Al<sub>2</sub>O<sub>3</sub> on In<sub>0.5</sub>Ga<sub>0.5</sub>As(001) with As termination, O atom (bonded to 3 Al at 1.77 to 1.87 Å; 2.7 Å from the defect's centre; 2.2 Å into the amorphous Al2O3 from the interface) at an O vacancy with added F (charge +1; 0.9 Å into the amorphous Al2O3 from the interface) in a stack | PBEsol ΔSCF on HSE06 geometries (remark: atoms' shifts narrowly missed their lab check; one small model of the interface; the alloy is an ordered stand-in) | core-level O 1s binding-energy shift (relative to the mean line inside the amorphous Al2O3 without the defect) 0.81 eV | initial-state part of the O 1s shift (relative to the mean line inside the amorphous Al2O3 without the defect) 1.13 eV | final-state (screening) part of the O 1s shift (relative to the mean line inside the amorphous Al2O3 without the defect) -0.32 eV
monoclinic zirconium(IV) oxide [P2<sub>1</sub>/c, no. 14], N<sub>O</sub>-Nb<sub>Zr</sub> associate, charge +1, spin 1/2, on the O site with 3 Zr at a mean 2.09 Å, about C1 symmetry, nucleus: O with 1 Nb at 1.91 Å and 2 Zr at 2.18 to 2.26 Å, 2.66 Å from the atom with the most spin | r²SCAN on HSE06 geometries (remark: this charge is never the stable one; the sign means little, as η is near 1) | quadrupole coupling eQVzz/h of ¹⁷O -1.40 MHz
amorphous In-Ga-Zn-O (In:Ga:Zn = 1:2:1), In atom (bonded to 6 O; to 7 O without the defect; 2.34 Å from the defect) at an O vacancy holding one H (charge +1; as H on metal; the missing O was bonded to 1 In and 2 Ga; nearest metals Ga at 1.8 Å, In at 2.3 Å, Zn at 2.8 Å, Zn at 2.8 Å and Zn at 3.1 Å) | DFT (r2SCAN) (remark: not checked against measurements; a learned potential made the glass; without the cell's charged background, about 0.2 eV higher per unit of positive charge; with the core hole its sign may differ) | initial-state In 1s binding-energy shift (relative to its element's mean in the defect-free film) 0.22 eV | initial-state In 1s binding-energy shift (relative to the same atom without the defect) 0.22 eV
ZrSi2 [Cmcm], Re migration by the vacancy mechanism, on Zr's site, paired with a vacancy of Zr, axes c < a < b | DFT (r2SCAN) | Bader charge of Re (in the lowest state) -0.42 e | magnetic moment of Re (in the lowest state) 0 μB | relaxation volume (in the lowest state) -17.9 Å³ | shortest Re-Si distance (in the lowest state) 2.55 Å
copper [Fm-3m, no. 225], germanium as a solute on the (111) face, Ge substituting for an edge Cu atom of the close-packed B-type step (triangular microfacet) on unreconstructed vicinal (332), terrace width 11.7 Å, one Ge per 7.6 Å of step | DFT-PBEsol (remark: converged only to about 0.04 eV) | change in the work function from the clean surface's 0.09 eV
isolated Cr adatom at a close-packed step edge of Ir(100) | transition-state theory on RPBE with r²SCAN+rVV10's prefactor (remark: the same calculation in r2SCAN+rVV10 missed its lab check on barriers) | rate per path of hopping along the step's foot (25 °C) 150 s⁻¹ | rate per path of hopping along the step's foot (100 °C) 20000 s⁻¹ | rate per path of hopping along the step's foot (250 °C) 5.4e+06 s⁻¹ | rate per path of hopping along the step's foot (400 °C) 1.2e+08 s⁻¹
180° domain wall on (010) in polar orthorhombic (Pca21) Hf<sub>0.875</sub>Zr<sub>0.125</sub>O<sub>2</sub>, opposite tetragonal pattern on the two sides, polar layers in registry, local Pbca structure, one random alloy configuration, 168-site supercell | r²SCAN on r²SCAN+rVV10 geometries (remark: not checked against measurements) | wall energy -28 mJ/m² | mean barrier for the wall to move one step, held flat (with oxygen staying in its cation tetrahedron) 613 mJ/m²
amorphous In-Ga-Zn-O (In:Ga:Zn = 2:1:3), 36 Zn atoms, pristine, quenched model 5 | DFT (r2SCAN) (remark: such values missed their lab check; a learned potential made the glass) | mean size of the quadrupole coupling C_Q of ⁶⁷Zn (over all) 21.2 MHz | mean size of the quadrupole coupling C_Q of ⁶⁷Zn (over the 29 bonded to 4 O) 20.7 MHz | mean size of the quadrupole coupling C_Q of ⁶⁷Zn (over the 6 bonded to 5 O) 18.7 MHz